Simulation summary

| formula | theory | remark | adatom binding energy at the foot of the step, relative to the free atom (negative if bound) [eV] |
|---|---|---|---|
| a single Mg adatom at a close-packed step of Ta(110) | RPBE | the same calculation in r2SCAN+rVV10 missed its lab check on metal adatoms | -2.032 |
| single Hf atom adsorbed at a close-packed step of Ni(100) | r2SCAN+rVV10 | this method missed its lab check on metal adatoms; the adatom is metastable, as it's lower once it enters or rearranges the surface | -7.631 |
| a single Au adatom at a close-packed step of Ag(100) | DFT-PBEsol | the same calculation in r2SCAN+rVV10 missed its lab check on metal adatoms | -3.604 |
| Bi monomer at an A step (square microfacet) on Ti(0001) | DFT-PBEsol | the same calculation in r2SCAN+rVV10 missed its lab check on metal adatoms | -5.036 |
| Zn monomer at an A step (square microfacet) on Hf(0001) | RPBE | the same calculation in r2SCAN+rVV10 missed its lab check on metal adatoms; the slab's magnetism may be an artefact | -1.540 |
| Sb monomer at an A step (square microfacet) on Cu(111) | RPBE | not checked against measurements | -3.389 |
| a single Fe adatom at a B step (with a triangular microfacet) of Zn(0001) | DFT-PBEsol | the same calculation in r2SCAN+rVV10 missed its lab check on metal adatoms; the adatom is metastable, as it's lower once it enters or rearranges the surface | -3.909 |
| a single Au adatom at a B step (with a triangular microfacet) of Al(111) | DFT-PBEsol | the same calculation in r2SCAN+rVV10 missed its lab check on metal adatoms | -4.568 |
| Nb/Pt(111) (single adatom, B step, triangular microfacet) | r2SCAN+rVV10 | this method missed its lab check on metal adatoms; the adatom is metastable, as it's lower once it enters or rearranges the surface; the slab's magnetism may be an artefact | -8.066 |
| single Ta atom adsorbed at a close-packed step of Rh(100) | DFT-PBEsol | the same calculation in r2SCAN+rVV10 missed its lab check on metal adatoms | -10.055 |
| single Sn atom adsorbed at a close-packed step of W(110) | DFT-PBEsol | the same calculation in r2SCAN+rVV10 missed its lab check on metal adatoms | -5.465 |
| Ag/Pd(111) (single adatom, B step, triangular microfacet) | r2SCAN+rVV10 | this method missed its lab check on metal adatoms; the slab's magnetism may be an artefact | -3.392 |